ordered TaNbMo0.5W0.5N3 (P-6) by PET-OMat-S (machine-learned potential) → volume 11.4 Å³ per atom
BaPbSn2O6 (Amm2) by PBEsol → volume 13.9 Å³ per atom